Computed values

r²SCAN+rVV10 predicts that tetragonal LiZn2InSe4 in #121 has a theoretical density of 4.93 g/cm3, a signed distance to the hull of all other phases (positive above) of 7 meV per atom and a cohesive energy of the solid of 3.23 eV/atom.